r²SCAN+U gives the calcium magnesium chromium oxide CaMg$_{14}$CrO$_{16}$ [Pmmm] an unsigned quadrupole coupling constant (QCC) of Cr of 34.5 MHz and a highest Cr NQR frequency of 18.5 MHz.
r2SCAN meta-GGA gives Cu5Au4Zn [C2/m] a rigidity modulus of 36.2 GPa, a modulus of elasticity of 101 GPa, a Poisson ratio (ν) of 0.39, a ρ of 13.7 g/cm3, a modulus of hydrostatic compression of 154 GPa and a universal anisotropic index of 1.2.
r2SCAN meta-GGA gives the barium rhodium platinum germanide Ba$_{2}$RhPtGe [P4/nmm] a mean interband ε″ (800–2500 nm) of 18.
r2SCAN meta-GGA predicts that Cu$_{2}$BS$_{3}$ [Cc] has a Cu 3d PDOS at E$_{F}$ (states/eV/Cu atom) of 0.63, a B 2p PDOS at E$_{F}$ (states/eV/B atom) of 0.036 and a S 3p PDOS at E$_{F}$ (states/eV/S atom) of 0.58.
r²SCAN shifted to the HSE06 gap gives Cl$_{6}$Eu$_{5}$O$_{4}$Si [C2/c] a threshold energy for direct absorption of 1 per micrometer of 3.48 eV, a calculated absorption threshold measured from the band-gap energy of 0.36 eV, a threshold energy for direct absorption of 10 per micrometer of 3.68 eV, a direct absorption coefficient at 589 nm of 0.00 per μm and a theoretical maximum power conversion efficiency of a 0.5 μm thick solar cell from direct absorption of 1.4 %.
r2SCAN meta-GGA gives Y$_{2}$PtGa intermetallic [P2$_{1}$/m] a bulk modulus K of 85 GPa.
r2SCAN meta-GGA predicts that Hf3Ni2Ru [P4/mmm] has a NN Hf–Ni separation of 2.72 Å and a NN Hf–Ru separation of 2.78 Å.
r2SCAN meta-GGA predicts that Cu2AgZn3 [P4/mmm] has a Cu 3d PDOS at E$_{F}$ (states/eV/Cu atom) of 0.070, an Ag 4d PDOS at E$_{F}$ (states/eV/Ag atom) of 0.038 and a Zn 3d PDOS at E$_{F}$ (states/eV/Zn atom) of 0.006.